At the DFT-r2SCAN level, orthorhombic MgCu2Al5 [Immm, no. 71] shows a shortest Cu–Al bond length of 2.50 Å and a shortest Mg–Cu bond length of 2.90 Å.